Simulation summary

We ran r2SCAN, of the electrons alone, at long wavelengths on Bi4Re2O13 (P21) and found that its birefringence is 0.055 and its refractive index is 2.083.
When Na<sub>3</sub>CaW<sub>4</sub>O<sub>7</sub>N<sub>5</sub> (No. 1) is calculated with r2SCAN, of the electrons alone, at long wavelengths, the birefringence is 0.263 and the refractive index is 2.652.
We ran r2SCAN, of the electrons alone, at long wavelengths on Ag<sub>2</sub>SeI<sub>6</sub> (No. 12) and found that its birefringence is 1.886 and its refractive index is 3.085.
When Cs<sub>2</sub>In<sub>2</sub>(Te<sub>4</sub>O<sub>10</sub>)(TeO<sub>3</sub>)<sub>2</sub> (No. 2) is calculated with HSE06, of the electrons alone, at long wavelengths, the birefringence is 0.190 and the refractive index is 1.807.
When Cs<sub>3</sub>YF<sub>6</sub> (No. 139) is calculated with r2SCAN, of the electrons alone, at long wavelengths, the birefringence is 0.032 and the refractive index is 1.455.
We ran r2SCAN, of the electrons alone, at long wavelengths on LuTeI (No. 59) and found that its birefringence is 0.433 and its refractive index is 2.449.
When SbPO<sub>4</sub> (No. 11) is calculated with r2SCAN, of the electrons alone, the birefringence is 0.165 and the refractive index is 1.872.
We ran r2SCAN, of the electrons alone on GaTeF (No. 58) and found that its birefringence is 0.595 and its refractive index is 2.365.
We ran r2SCAN, of the electrons alone, at long wavelengths on RbPdPS<sub>4</sub> (No. 140) and found that its birefringence is 0.718 and its refractive index is 2.050.
We ran r2SCAN, of the electrons alone, at long wavelengths on CdSc<sub>2</sub>Se<sub>4</sub> (No. 227) and found that its birefringence is 0.000 and its refractive index is 2.761.
We ran r2SCAN, of the electrons alone on BaCaNCl (No. 160) and found that its birefringence is 0.183 and its refractive index is 2.190.
We ran r2SCAN, of the electrons alone on NaNbBr<sub>2</sub>Cl<sub>6</sub> (No. 2) and found that its birefringence is 0.435 and its refractive index is 1.945.